DFT results

crystal; symmetry; system; functional; remark; result
clean Rh(111) single-crystal surface; -; ordered monolayer of the phosphonic acid C6H2F5O3P (R-PO(OH)2 → RPO3H* + ½ H2, R = pentafluorophenyl); r2SCAN+rVV10 on rev-vdW-DF2 geometries; "not checked against measurements; a small difference, which magnifies errors"; "ΔE per added molecule (2.68 → 3.22 molecules/nm², ΔE < 0 favorable) -2.8 eV; ΔE per added molecule (3.22 → 4.02 molecules/nm², ΔE < 0 favorable) -2.8 eV"
atomic fluorine adsorbed on the Si-terminated (112) surface of tetragonal WSi2 with 14.5 preadsorbed silicon atoms per nm²; -; 1.24 nm² of surface per periodic cell; r2SCAN+rVV10//rev-vdW-DF2; "the same calculation in rev-vdW-DF2 missed its lab check on clean surfaces; the surface itself rearranges; the search may have missed a lower arrangement of the layer"; "surface binding energy of the adsorbate, Eb (negative if bound) -5.51 eV; shift in adsorption energy vs. the clean surface (positive if weaker) 0.10 eV"
the aqueous cleavage of the Si-O bond of Si(OH)2F-OSi(OH)3 (a cluster model of SiO2) by acid hydrolysis with H3O⁺; -; 4 further explicit waters, etchant at 1 mol/L, associative path; ωB97M-V/SMD//B3LYP-D4; "this method missed its lab check; in ωB97M-V/SMD it lies below a neighboring minimum, so is no barrier from that side; probably too high, as the hydronium must stay beside the bond"; free energy of the hydrogen-transfer transition state TS2 with respect to the isolated reactants at 25 °C 53.4 kJ mol⁻¹
amorphous GaZnO_x (Ga/Zn = 5/1); -; "Ga atom (bonded to 4 O; 3.84 Å from the defect) at interstitial H (charge -1; as H on metal; nearest metals Ga at 1.6 Å, Ga at 2.1 Å, Ga at 2.5 Å, Ga at 3.0 Å and Ga at 3.7 Å)"; HSE06 on r2SCAN geometries; "such values missed their lab check; a learned potential made the glass; usually not the lowest form at this charge; includes a lasting rearrangement of the glass"; C_Q (e²qQ/h) of ⁷¹Ga 8.1 MHz
Zr(NMe2)4 adsorbed on Si(111), with one CH3 on each top Si atom; -; not dissociated, surface concentration 0.87E14 cm-2; rev-vdW-DF2//r2SCAN+rVV10; not checked against measurements; adsorption energy, negative when adsorption is favourable -0.50 eV
IrH(CO)4* → Ir(CO)4* + H* on Ir(111) precovered with 5.8 NH/nm²; -; 1.03 nm² of surface per periodic cell; harmonic transition-state theory on r2SCAN+rVV10//rev-vdW-DF2; "the same calculation in rev-vdW-DF2 missed its lab check on clean surfaces' barriers; the layer rearranges into a higher form than its reference, and a lower one may exist; an adsorbed state may be short-lived; may be too fast, as any rise to the separated fragments isn't counted"; "log10 of the forward rate constant in s⁻¹ at 200 °C 12.1; log10 of the forward rate constant in s⁻¹ at 300 °C 12.3; log10 of the forward rate constant in s⁻¹ at 400 °C 12.5"
theta-Al2O3; C2/m; Si on Al's site, on the Al site with 4 O neighbours at a mean 1.77 Å, net spin 1 μB at charge 0 and 0 μB at charge -1; HISS; "one charge is never the lowest (negative U); a lower electronic state was found; such barriers missed their lab check, and real ones can be far lower"; "classical electron capture barrier at charge 0 from the configuration coordinate diagram 0.17 eV; Marcus barrier for electron capture in charge state 0 0.16 eV"
bond-breaking attack by aqueous F⁻, with NH4⁺ present, on the Si–O bond of the low-k SiOCH model cluster Si(CH3)(OH)2–OSi(OH)3; -; 3 extra explicit H2O, [preassociated etchant] = 1 M, associative mechanism; r2SCAN-D4/SMD//B3LYP-D4; this method missed its lab check; "reactant-complex free energy at 25 °C, referenced to the free reactants -6.4 kJ mol⁻¹; G_rel of the 1st TS (forming Si–F bond, 25 °C, zero at separated reactants) 44.5 kJ mol⁻¹; Gibbs free energy of the intermediate (adduct) relative to the separated reactants at 25 °C 34.7 kJ mol⁻¹; relative free energy of TS2 at 25 °C (Si-O cleavage, separated reactants taken as zero) 51.0 kJ mol⁻¹; relative Gibbs energy of the post-reaction complex (25 °C, separated reactants as zero) 17.1 kJ mol⁻¹"
monoclinic HfO2(001) film on an amorphous SiO2 substrate; -; "Hf atom (bonded to 6 O at 2.04 to 2.31 Å; 2.0 Å from the defect's centre; 3.9 Å into the monoclinic HfO2 from the interface) at an O vacancy (charge -2; 2.5 Å into the monoclinic HfO2 from the interface) in a stack"; HSE06 ΔSCF; "atoms' shifts narrowly missed their lab check; one small model of the interface; the frozen core made Hf's shifts 21% too large in test molecules"; Hf 4f core-electron binding energy (CEBE) minus its mean inside the monoclinic HfO2 without the defect -2.42 eV
gas-phase ligand-exchange reaction SiH3I + BH3 → SiH4 + BH2I; -; -; ωB97M-V//ωB97X-D3(BJ); -; "ratio of the Eckart tunneling-corrected to the uncorrected rate constant for the highest TS at 100 °C 1.1; ratio of the Eckart tunneling-corrected to the uncorrected rate constant for the highest TS at 200 °C 1; ratio of the Eckart tunneling-corrected to the uncorrected rate constant for the highest TS at 300 °C 1; ratio of the Eckart tunneling-corrected to the uncorrected rate constant for the highest TS at 400 °C 1"
amorphous SiO2 (densified); -; reaction Si-O + H2 → Si-H + H-O of one molecule with one Si-O bond, site selected as typical, Si–O distance 1.61 Å, first shell of 4 O for the attacked Si and 2 Si for the leaving O, Si–O–Si = 142°; r2SCAN+rVV10; the glass is a bond-switching model; "computed band gap Eg at Γ of the pristine host (no molecule present) 6.28 eV; computed cell bandgap at the Γ point with the molecule adjacent, prior to reaction 6.33 eV; computed band gap Eg at Γ for the transition structure 5.38 eV; computed zone-center band gap of the reacted supercell 6.14 eV"
iridium interstitial in amorphous La2O3; -; ensemble mean over amorphous models, lowest-energy site in each; HSE06 on r2SCAN geometries; "not checked against measurements; a learned potential made the glass; charge or spin leaves the guest in some cells"; ε(0/+) − Ev 3.25 eV
clean Ru(0001) single-crystal surface; -; ordered monolayer of the carboxylic acid C12H25NO2 (R-COOH → RCOO* + ½ H2, R = 11-aminoundecyl), 5.29 molecules per square nanometre, with 1 in the computational cell; optB88-vdW on rev-vdW-DF2 geometries; "not checked against measurements; noisy by about 0.05 eV"; work function of the bare surface 5.31 eV
cleavage of the Sc–O bond by aqueous F⁻ in the ScF2(H2O)-OSc(OH)2(H2O) cluster model of Sc2O3; -; 3 additional explicit water molecules, 1 M etchant, pathway in which the metal first binds the incoming group; PBE0-D3(BJ)/SMD//B3LYP-D4; "this method missed its lab check; the change with temperature is unreliable; the metal has fewer neighbors than in many solids, so may react far more easily than its film; the metal may hold too few waters; ωB97M-V's barriers on metals are below measured ones; forms with a further bridge, which can be much lower, were left out"; log10 of the per-bond transition state theory rate in s⁻¹ at 80 °C in 1 M etchant 6.3
the aqueous cleavage of the Ge-O bond of Ge(OH)3-OGe(OH)3 (a cluster model of GeO2) by water; -; 1 further explicit water, in pure water, associative path; PBE0-D3(BJ)/SMD//B3LYP-D4; "this method missed its lab check; in ωB97M-V/SMD it lies below a neighboring minimum, so is no barrier from that side"; G_rel of the 1st TS (forming Ge–O bond, 25 °C, zero at separated reactants) 31.8 kJ mol⁻¹
uncovered (110) face of molybdenum; -; "C atom (bonded to H and 2 C, and to Mo of the surface; C-C 1.43 to 1.45 Å, C-surface Mo 2.20 Å; one of 2 alike) of intact adsorbed pyridine, surface coverage 0.89 nm⁻²"; r2SCAN ΔSCF on r2SCAN+rVV10 geometries; not checked against measurements; "core-level C 1s binding-energy shift (relative to C bonded to H and 2 C in gaseous pyridine, the lower in binding energy of 2 such, after adding the adsorbate-free surface's work function) -2.09 eV; initial-state part of the C 1s shift (relative to C bonded to H and 2 C in gaseous pyridine, the lower in binding energy of 2 such, after adding the adsorbate-free surface's work function) 0.90 eV; final-state (screening) part of the C 1s shift (relative to C bonded to H and 2 C in gaseous pyridine, the lower in binding energy of 2 such, after adding the adsorbate-free surface's work function) -2.99 eV"